Computed values

With anisotropic Eliashberg theory in r²SCAN, we obtain for Zn2Ni4CoSi8 (space group R-3m, rhombohedral) (spin-orbit: if heavy) a superconducting temperature by anisotropic Eliashberg theory in r2SCAN, with any correction for spin-orbit coupling of 0.7 K.
With DFT (r2SCAN), we obtain for Tl2ZnHgLa2Ba2 (space group P-4m2, tetragonal) a magnetic moment of 0.00 μB/atom.
With DFT (r2SCAN), we obtain for Ir8V3TaSc4Sb8 (space group P-4, tetragonal) a volume of 19.7 Å³/atom.
Calculations on La4Si3 (space group I-43d, cubic) with r²SCAN+rVV10 yield a volume of 28.8 Å³/atom.
Calculations on Ag2NbMo2Te6 (space group C2/m) (gap: HSE06, wavelength: 340, period: 92, width: 28, height: 140) with Meep, on r²SCAN+rVV10 yield a wire-grid extinction ratio at 340 nm of 41.1 dB and a wire-grid transmittance at 340 nm of 61 %.
Calculations on Nb2ZrC3 (space group Immm, orthorhombic) with DFT (r2SCAN) yield a spread of the superconducting gap over the Fermi surface in r2SCAN, with any correction for spin-orbit coupling of 31 %, a London penetration depth without defects of 43 nm, a coherence length without defects in r2SCAN, with any correction for spin-orbit coupling of 62 nm, a product of λ and the phonons' mean square energy in r2SCAN, with any correction for spin-orbit coupling of 1253 meV² and a logarithmic mean energy of the phonons that couple in r2SCAN, with any correction for spin-orbit coupling of 28.1 meV.
Calculations on ZnNi2Hf (space group Fm-3m, cubic) with DFT (r2SCAN) yield a formation energy of -0.42 eV/atom.
Calculations on CsKI2 (space group Fd-3m) with r²SCAN+rVV10 yield a shear modulus of 6 GPa and a Young's modulus of 15 GPa.
With DFT (r2SCAN), we obtain for ZrSc6Te9 (space group P-31m, trigonal) (wavelength: 633, thickness: 10) a least plasma energy over polarisations of 2.81 eV, a ratio of the second-greatest to the greatest of the three principal plasma energies of 0.85, a reflectance at 633 nm of 26 %, a plasmonic quality −ε1/ε2 at 633 nm of 0.00, a lightness L* of 61 and a redness a* of -3.
Calculations on Ba5K2Sb3As (space group Cmcm, orthorhombic) with DFT (r2SCAN) yield a volume of 42.6 Å³/atom.
Calculations on the (10-12) surface of ZrBeSi (space group P63/mmc) with DFT (r2SCAN) yield a work function of 4.40 eV.
With hybrid DFT (HSE06), we obtain for TiPt2O6 (space group P-31m, trigonal) a calculated least direct gap of 2.37 eV.
Calculations on SnAl2Ga3KP6 (space group P3m1, trigonal) with hybrid DFT (HSE06) yield a calculated least direct gap of 1.68 eV and an energy above competing phases of 19 meV/atom.
With DFT (r2SCAN), we obtain for the (110) surface of MgTiON (space group P4/mmm) a surface energy of 1.28 J/m2.
Calculations on AlCrB (space group Cmcm, orthorhombic) (spin-orbit: if heavy) with r²SCAN with the coupling to phonons yield a Sommerfeld coefficient γ in r2SCAN, with any correction for spin-orbit coupling of 2.35 mJ/(mol K²).
Calculations on Rh2Bi2O7 pyrochlore (gap: HSE06, wavelength: 248, period: 100, width: 30, height: 150) with r²SCAN, with independent particles yield a film's refractive index n at 248 nm of 2.86 and a film's extinction coefficient k at 248 nm of 1.88.